Computed values

r2SCAN+U gives KCoO<sub>2</sub> [I-42d] a magnetic moment per atom of 0.00 μB per atom.
r2SCAN meta-GGA predicts that K<sub>6</sub>BeMoO<sub>4</sub>F<sub>6</sub> [R3m] has a magnetic moment per atom of 0.00 μB per atom.
DFT-LDA gives ZnTh(BO<sub>3</sub>)<sub>2</sub> [P-4n2] a magnetic moment per atom of 0.00 μB per atom.
r2SCAN meta-GGA predicts that antifluorite Li2Te [Fm-3m] has a magnetic moment per atom of 0.00 μB per atom.
r2SCAN+U predicts that FeF<sub>3</sub> [R32] has a magnetic moment per atom of 0.00 μB per atom.
DFT (PBE) predicts that LaMnSbO [P4/nmm] has a magnetic moment per atom of 0.00 μB per atom.
r2SCAN meta-GGA predicts that half-Heusler MnPdTe has a magnetic moment per atom of 0.00 μB per atom.
r2SCAN meta-GGA gives CuNi3O4 [I4/mmm] a magnetic moment per atom of 0.00 μB per atom.
r2SCAN meta-GGA predicts that La<sub>2</sub>Co<sub>2</sub>Br [P-6m2] (remark: the magnetic order is undecided) has a magnetic moment per atom of 0.52 μB per atom.
r2SCAN meta-GGA gives Ca2Co15Br2 [P-3] (remark: the magnetic order is undecided) a magnetic moment per atom of 1.42 μB per atom.
r2SCAN meta-GGA gives BaCaSiO<sub>4</sub> [P3m1] a magnetic moment per atom of 0.00 μB per atom.
r2SCAN meta-GGA predicts that Mn<sub>2</sub>BeAl [Fm-3m] has a magnetic moment per atom of 1.58 μB per atom.
r2SCAN+U predicts that CuMnCl<sub>4</sub> [I-4m2] (remark: the magnetic order is undecided) has a magnetic moment per atom of 0.67 μB per atom.
DFT (PBE) gives Li<sub>2</sub>HfO<sub>3</sub> [C2/c] a magnetic moment per atom of 0.00 μB per atom.
r2SCAN meta-GGA predicts that minrecordite (CaZn(CO<sub>3</sub>)<sub>2</sub>) has a magnetic moment per atom of 0.00 μB per atom.
r2SCAN meta-GGA predicts that Ba<sub>3</sub>Pb<sub>2</sub>Fe<sub>4</sub>O<sub>11</sub> [I4/mmm] has a magnetic moment per atom of 0.00 μB per atom.
DFT (PBE) gives MnNiAs [F-43m] a magnetic moment per atom of 1.33 μB per atom.
DFT (PBE) gives CuAl2-type FeSn<sub>2</sub> a magnetic moment per atom of 0.00 μB per atom.
r2SCAN meta-GGA predicts that SrZnO<sub>2</sub> [P4/nmm] has a magnetic moment per atom of 0.00 μB per atom.
r2SCAN meta-GGA gives L10 MnPd [P4/mmm] a magnetic moment per atom of 0.00 μB per atom.
r2SCAN meta-GGA predicts that Mn<sub>6</sub>NiGaSn [P3m1] has a magnetic moment per atom of 0.00 μB per atom.
r2SCAN+U gives BaLaFe<sub>2</sub>O<sub>5</sub> [P4/mmm] a magnetic moment per atom of 0.00 μB per atom.
r2SCAN meta-GGA predicts that NdCr2AsO [I41/amd] (remark: 4f moments left out) has a magnetic moment per atom of 0.00 μB per atom.
r2SCAN meta-GGA gives Mn6NiZnSn [P3m1] a magnetic moment per atom of 0.00 μB per atom.